Simulation summary

Formula  Case  Method  Remark  Result
amorphous indium zinc oxide with an atomic In:Zn ratio of 1:5  In atom (bonded to 4 O at 1.98 to 2.14 Å), defect-free, quenched sample 5  LAK on r²SCAN geometries  such values missed their lab check, which had only other elements; a learned potential made the glass; the sign means little, as η is near 1  ¹¹⁵In NQCC (C_Q) -288 MHz
amorphous In-Zn oxide (In:Zn = 5:1)  In atom (neighbours O at 2.07, 2.11, 2.11, 2.21 and 2.47 Å; nearest metal In at 3.05 Å; 2.14 Å from the defect) at an O vacancy (charge +2; the missing O was bonded to 3 In; nearest metals In at 2.1 Å, In at 2.1 Å, In at 2.7 Å, Zn at 3.0 Å and In at 3.8 Å)  LAK on r²SCAN geometries  such values missed their lab check, which had only other elements; a learned potential made the glass  ¹¹⁵In NQCC (C_Q) -328 MHz; EFG asymmetry parameter η 0.78
In$_2$O$_3$ in the amorphous phase  In atom (bonded to 6 O; 2.50 Å from the defect) at interstitial H (charge +1; as a hydroxyl; nearest metals In at 2.4 Å, In at 2.4 Å, In at 2.5 Å, In at 2.7 Å and In at 3.5 Å)  HSE06 on r²SCAN geometries  such values missed their lab check, which had only other elements; a learned potential made the glass; the structure isn't a minimum in HSE06  ¹¹⁵In NQCC (C_Q) 96 MHz
amorphous In-Ga-Zn oxide (In:Ga:Zn = 3:2:1)  In atom (bonded to 5 O; to 6 O without the defect; 2.17 Å from the defect) at an O vacancy (charge 0; the missing O was bonded to 2 In, 1 Ga and 1 Zn; nearest metals Zn at 1.5 Å, Ga at 1.7 Å, In at 2.2 Å, In at 2.7 Å and In at 3.2 Å)  r2SCAN  such values missed their lab check, which had only other elements; a learned potential made the glass  ¹¹⁵In NQCC (C_Q) 217 MHz; EFG asymmetry parameter η 0.26
amorphous InGaZnO_x (In/Ga/Zn molar ratio 2/1/3)  In atom (bonded to 6 O; 2.72 Å from the defect) at an O vacancy (charge +2; the missing O was bonded to 2 In and 2 Zn; nearest metals Zn at 1.8 Å, In at 2.6 Å, Zn at 2.6 Å, In at 2.7 Å and In at 3.4 Å)  r2SCAN  such values missed their lab check, which had only other elements; a learned potential made the glass; includes a lasting rearrangement of the glass  ¹¹⁵In NQCC (C_Q) -161 MHz; EFG asymmetry parameter η 0.67
amorphous InGaZnO_x (In/Ga/Zn molar ratio 4/1/1)  In atom (bonded to 5 O; 3.60 Å from the defect) at interstitial H (charge +1; as a hydroxyl; nearest metals In at 2.5 Å, Zn at 2.5 Å, In at 2.6 Å, In at 2.8 Å and In at 3.0 Å)  r2SCAN  such values missed their lab check, which had only other elements; a learned potential made the glass; the sign means little, as η is near 1  ¹¹⁵In NQCC (C_Q) 192 MHz; EFG asymmetry parameter η 0.92
amorphous In-Ga oxide (In:Ga = 2:1)  In atom (bonded to 5 O; 3.12 Å from the defect) at an O vacancy holding two H (charge 0; as two H on metals; the missing O was bonded to 4 In; nearest metals In at 2.2 Å, In at 2.2 Å, In at 2.3 Å, In at 2.4 Å and Ga at 3.7 Å)  r2SCAN  such values missed their lab check, which had only other elements; a learned potential made the glass; the sign means little, as η is near 1  ¹¹⁵In NQCC (C_Q) -175 MHz; EFG asymmetry parameter η 0.94
amorphous indium zinc oxide with an atomic In:Zn ratio of 1:3  In atom (bonded to 6 O at 2.08 to 2.34 Å), defect-free, quenched sample 5  LAK on r²SCAN geometries  such values missed their lab check, which had only other elements; a learned potential made the glass  ¹¹⁵In NQCC (C_Q) -219 MHz
amorphous InGaZnO_x (In/Ga/Zn molar ratio 5/1/6)  In atom (bonded to 6 O; 3.97 Å from the defect) at an O vacancy holding one H (charge +1; as H on metal; the missing O was bonded to 2 In and 2 Zn; nearest metals In at 1.8 Å, In at 2.1 Å, Zn at 2.4 Å, Zn at 2.7 Å and Zn at 2.9 Å)  HSE06 on r²SCAN geometries  such values missed their lab check, which had only other elements; a learned potential made the glass; includes a lasting rearrangement of the glass  ¹¹⁵In NQCC (C_Q) -79 MHz
amorphous indium gallium oxide with an atomic In:Ga ratio of 3:1  In atom (bonded to 5 O and 1 H; to 5 O without the defect; 1.96 Å from the defect) at an O vacancy holding one H (charge +1; as H on metal; the missing O was bonded to 3 In and 1 Ga; nearest metals Ga at 2.0 Å, In at 2.1 Å, In at 2.2 Å, In at 2.4 Å and In at 3.6 Å)  HSE06 on r²SCAN geometries  such values missed their lab check, which had only other elements; a learned potential made the glass; the sign means little, as η is near 1  ¹¹⁵In NQCC (C_Q) 227 MHz
amorphous InGaZnO_x (In/Ga/Zn molar ratio 10/1/1)  In atom (bonded to 5 O; to 6 O without the defect; 2.39 Å from the defect) at an O vacancy (charge +2; the missing O was bonded to 2 In and 1 Zn; nearest metals In at 2.4 Å, Zn at 2.5 Å, In at 2.6 Å, In at 3.3 Å and In at 3.6 Å)  LAK on r²SCAN geometries  such values missed their lab check, which had only other elements; a learned potential made the glass; the structure isn't a minimum in HSE06; includes a lasting rearrangement of the glass  ¹¹⁵In NQCC (C_Q) 185 MHz
amorphous indium zinc oxide with an atomic In:Zn ratio of 2:1  In atom (bonded to 6 O at 2.10 to 2.30 Å) (the lower in coupling of 2 such), defect-free, quenched sample 3  r²SCAN with semicore states  such values missed their lab check, which had only other elements; a learned potential made the glass  ¹¹⁵In NQCC (C_Q) 162 MHz
amorphous indium zinc oxide with an atomic In:Zn ratio of 1:2  In atom (bonded to 5 O at 2.09 to 2.20 Å), defect-free, quenched sample 3  LAK on r²SCAN geometries  such values missed their lab check, which had only other elements; a learned potential made the glass  ¹¹⁵In NQCC (C_Q) 268 MHz
amorphous indium gallium oxide with an atomic In:Ga ratio of 1:1  In atom (bonded to 5 O at 2.02 to 2.21 Å), defect-free, quenched sample 7  r²SCAN with semicore states  such values missed their lab check, which had only other elements; a learned potential made the glass; the sign means little, as η is near 1  ¹¹⁵In NQCC (C_Q) 404 MHz
amorphous In-Zn oxide (In:Zn = 1:1)  In atom (bonded to 6 O; 3.81 Å from the defect) at an O vacancy with one H 4.2 Å away (charge +1; as H on metal; the missing O was bonded to 3 In and 1 Zn; the metals nearest to the vacant site are In at 2.0 Å, In at 2.3 Å, In at 2.5 Å, Zn at 2.6 Å and Zn at 2.6 Å)  r2SCAN  such values missed their lab check, which had only other elements; a learned potential made the glass  ¹¹⁵In NQCC (C_Q) -94 MHz; EFG asymmetry parameter η 0.33
amorphous InGaZnO_x (In/Ga/Zn molar ratio 5/1/3)  In atom (bonded to 6 O; 3.94 Å from the defect) at an O vacancy with one H 3.0 Å away (charge -1; as H on metal; the missing O was bonded to 1 Ga and 2 Zn; the metals nearest to the vacant site are Ga at 1.6 Å, Zn at 1.7 Å, Zn at 2.0 Å, Zn at 3.0 Å and Zn at 3.2 Å)  HSE06 on r²SCAN geometries  such values missed their lab check, which had only other elements; a learned potential made the glass; it may ionize in a larger cell; metals trap two of the electrons, and in HSE06 such forms are almost never as stable as charge +1; the sign means little, as η is near 1  ¹¹⁵In NQCC (C_Q) 208 MHz
amorphous InGaZnO_x (In/Ga/Zn molar ratio 2/1/1)  In atom (bonded to 5 O and 1 H; to 5 O without the defect; 2.30 Å from the defect) at an O vacancy holding one H (charge -1; as H on metal; the missing O was bonded to 1 In, 1 Ga and 1 Zn; nearest metals Ga at 1.5 Å, In at 1.9 Å, Zn at 2.4 Å, Ga at 3.4 Å and Ga at 3.6 Å)  r2SCAN  such values missed their lab check, which had only other elements; a learned potential made the glass; it may ionize in a larger cell; metals trap two of the electrons, and in HSE06 such forms are almost never as stable as charge +1  ¹¹⁵In NQCC (C_Q) -313 MHz; EFG asymmetry parameter η 0.61
amorphous InGaZnO_x (In/Ga/Zn molar ratio 2/1/2)  In atom (bonded to 6 O; 4.00 Å from the defect) at an O vacancy (charge 0; the missing O was bonded to 1 In, 1 Ga and 1 Zn; nearest metals Ga at 1.7 Å, Zn at 1.8 Å, Zn at 2.6 Å, In at 2.9 Å and Ga at 3.7 Å)  r2SCAN  such values missed their lab check, which had only other elements; a learned potential made the glass  ¹¹⁵In NQCC (C_Q) -172 MHz; EFG asymmetry parameter η 0.66
amorphous InGaZnO_x (In/Ga/Zn molar ratio 2/3/1)  In atom (bonded to 5 O; 2.50 Å from the defect) at an O vacancy with one H 6.0 Å away (charge -1; as H on metal; the missing O was bonded to 1 In and 2 Ga; the metals nearest to the vacant site are In at 2.0 Å, Zn at 2.3 Å, Ga at 2.5 Å, Ga at 3.0 Å and In at 3.1 Å)  LAK on r²SCAN geometries  such values missed their lab check, which had only other elements; a learned potential made the glass; it may ionize in a larger cell; metals trap two of the electrons, and in HSE06 such forms are almost never as stable as charge +1  ¹¹⁵In NQCC (C_Q) 141 MHz
amorphous InGaZnO_x (In/Ga/Zn molar ratio 1/4/1)  In atom (bonded to 6 O; 3.97 Å from the defect) at interstitial H (charge -1; as a hydroxyl; nearest metals Ga at 2.4 Å, In at 2.7 Å, Ga at 3.0 Å, Ga at 3.3 Å and Ga at 3.4 Å)  LAK on r²SCAN geometries  such values missed their lab check, which had only other elements; a learned potential made the glass; metals trap two of the electrons, and in HSE06 such forms are almost never as stable as charge +1; includes a lasting rearrangement of the glass  ¹¹⁵In NQCC (C_Q) -145 MHz
a-InGaZnO$_4$ obtained at a quenching rate of 270 K ps⁻¹  In atom (bonded to 5 O; 2.40 Å from the defect) at interstitial H (charge -1; as a hydroxyl; nearest metals In at 2.4 Å, In at 2.6 Å, Zn at 2.6 Å, Zn at 2.8 Å and Ga at 2.9 Å)  r2SCAN  such values missed their lab check, which had only other elements; a learned potential made the glass; it may ionize in a larger cell; metals trap two of the electrons, and in HSE06 such forms are almost never as stable as charge +1; includes a lasting rearrangement of the glass  ¹¹⁵In NQCC (C_Q) -189 MHz; EFG asymmetry parameter η 0.65
amorphous indium gallium oxide with an atomic In:Ga ratio of 1:2  In atom (bonded to 5 O; 3.69 Å from the defect) at an O vacancy holding two H (charge +2; as one H on metal and a hydroxyl; the missing O was bonded to 3 Ga; nearest metals Ga at 2.0 Å, Ga at 2.1 Å, Ga at 2.3 Å, Ga at 2.8 Å and Ga at 3.1 Å)  HSE06 on r²SCAN geometries  such values missed their lab check, which had only other elements; a learned potential made the glass  ¹¹⁵In NQCC (C_Q) 120 MHz